DFT results

- amorphous ZnSnO3, reaction Zn-O + NH3 → Zn-NH2 + H-O of one molecule with one Zn-O bond, at one 2.09 Å bond picked as typical, with the attacked Zn bonded to 4 O, and the leaving O to 2 Sn and 1 Zn at angles of 95° and 140° to the bond, in the product: r2SCAN+rVV10 (remark: a learned potential made the glass; other bonds change too) distance between the attacked Zn and the leaving O 3.17 angstrom, d(Zn–N) between the attacked atom and the N from the molecule 1.98 angstrom, distance d(N–H) between the molecule's N and the H being transferred 2.88 angstrom, distance between the leaving O and the transferred H 1.00 angstrom